Simulation summary

r2SCAN ΔSCF on r2SCAN+rVV10 geometries predicts that a C atom (bonded to H, 2 C and Ru; one of 2 alike) of intact adsorbed tricarbonyl(1,3-cyclohexadiene)ruthenium on bare Cu(111) surface (adsorbate coverage of 1.14 per nm²) (remark: not checked against measurements; partly dissociated, with a bond stretched by over 18%; at best metastable, as a reacted form is lower) has a core-level C 1s binding-energy shift (relative to C bonded to H, 2 C and Ru in gaseous Ru(chd)(CO)3, a mean over 2 such atoms, after adding the adsorbate-free surface's work function) of -1.45 eV, an initial-state part of the C 1s shift (relative to C bonded to H, 2 C and Ru in gaseous Ru(chd)(CO)3, a mean over 2 such atoms, after adding the adsorbate-free surface's work function) of 0.71 eV and a final-state (screening) part of the C 1s shift (relative to C bonded to H, 2 C and Ru in gaseous Ru(chd)(CO)3, a mean over 2 such atoms, after adding the adsorbate-free surface's work function) of -2.16 eV.

r2SCAN ΔSCF on r2SCAN+rVV10 geometries gives a C atom (in CH3; bonded to 3 H, and to 3 Ta of the surface; one of 2 alike) of reacted GaMe3 (split into CH3Ga (on Ta) and 2 × CH3 (on Ta)) on bare Ta(110) surface (adsorbate coverage of 0.81 per nm²) (remark: not checked against measurements; other products may be lower) a ΔBE(C 1s) vs. C bonded to 3 H and Ga in GaMe3(g) (adsorbate-free surface work function added) of -0.42 eV, an initial-state part of the C 1s shift (relative to C bonded to 3 H and Ga in gaseous GaMe3, after adding the adsorbate-free surface's work function) of 2.55 eV and a final-state (screening) part of the C 1s shift (relative to C bonded to 3 H and Ga in gaseous GaMe3, after adding the adsorbate-free surface's work function) of -2.97 eV.

PBEsol ΔSCF on r2SCAN+rVV10 geometries predicts that a C atom (bonded to 3 H and N; C-N 1.46 Å) of intact adsorbed Hf(NMe2)4 on amorphous Si$_{3}$N$_{4}$ (NH$_{2}$: 4.3 nm⁻², NH: 4.3 nm⁻²) (adsorbate coverage of 0.86 per nm²) (remark: not checked against measurements; one small patch, and a learned potential made the glass; the surface is metastable, as it has a lower form; a bond of the surface opens) has a C 1s core-level shift (CLS) vs. C bonded to 3 H and N in gas-phase TDMAH, averaged over 8 such atoms of -1.71 eV.

r2SCAN ΔSCF on r2SCAN+rVV10 geometries predicts that a C atom (in C4H10Al; bonded to 3 H and C; one of 2 alike) of reacted AlEt3 (split into C4H11AlO (with OH from the slab, with no bond to the surface) and C2H5 (on Si)) on Si$_{0.5}$Ge$_{0.5}$(100) with OH and H coadsorbed at the Si and Ge sites, respectively, of every dimer, on alternate sides of the row (adsorbate coverage of 0.82 per nm²) (remark: not checked against measurements; one random arrangement of the alloy; other products may be lower) has a C 1s core-level shift with respect to C bound to 3 H and one C in gas-phase triethylaluminum of -0.97 eV, a ΔE$_{i}$ of the C 1s level w.r.t. C bonded to 3 H and C in gaseous AlEt3 of 0.25 eV and a final-state relaxation contribution to the C 1s core-level binding-energy shift vs. gaseous AlEt3 (C bonded to 3 H and C) of -1.22 eV.

PBEsol ΔSCF on r2SCAN+rVV10 geometries gives a C atom (in C3H8N; bonded to 3 H and C) of the adsorbed product of the step Zr(NEtMe)4 → Zr(NEtMe)3* + NEtMe* on clean (100) surface of TiN (adsorbate coverage of 0.86 per nm²) (remark: not checked against measurements; the product may have lower forms; the hole is probably overscreened in this small cell) a core-level C 1s binding-energy shift (relative to C bonded to 3 H and C in gaseous Zr(NEtMe)4, after adding the adsorbate-free surface's work function) of -1.47 eV.

r2SCAN ΔSCF on r2SCAN+rVV10 geometries gives a C atom (in C4H10AlO; bonded to 3 H and Al) of the adsorbed product of the step O-H* + AlMe2(OiPr) → O-AlMe(OiPr)* + CH4 on amorphous SiO2 with 4.1 OH per nm² (coverage 0.69 per nm²) (remark: not checked against measurements; one small patch, and a learned potential made the glass; the surface is metastable, as it has a lower form; the product may have lower forms) a chemical shift of the carbon 1s binding energy relative to carbon bound to 3 H and Al in dimethylaluminium isopropoxide vapour of -0.46 eV, an initial-state part of the C 1s shift (relative to C bonded to 3 H and Al in gaseous AlMe2(OiPr)) of 0.05 eV and a final-state effect on the C 1s BE shift relative to C bonded to 3 H and Al in gaseous AlMe2(OiPr) of -0.51 eV.

HSE06 ΔSCF on r2SCAN+rVV10 geometries gives a C atom (in a molecule with no bond to the surface; bonded to 2 C and 2 Co) of intact adsorbed dicobalt hexacarbonyl tert-butylacetylene on hydroxyl-terminated α-Al$_{2}$O$_{3}$(0001) at a bridging OH coverage of 15.3 nm⁻² (adsorbate coverage of 0.73 per nm²) (remark: not checked against measurements) a core-level C 1s binding-energy shift (relative to C bonded to 2 C and 2 Co in gaseous CCTBA) of -0.88 eV.

HSE06 ΔSCF on r2SCAN+rVV10 geometries gives a C atom (bonded to H, 2 C and Hf; one of 5 alike) of intact adsorbed HfCp(NMe2)3 on Si(100)-(2×1) with the dangling bond of every dimer atom saturated by one F (adsorbate coverage of 0.85 per nm²) (remark: not checked against measurements; partly dissociated, with a bond stretched by over 18%; at best metastable, as a reacted form is lower) a BE(C 1s) − BE(C 1s of C bonded to H, 2 C and Hf in gaseous HfCp(NMe2)3) of 0.64 eV.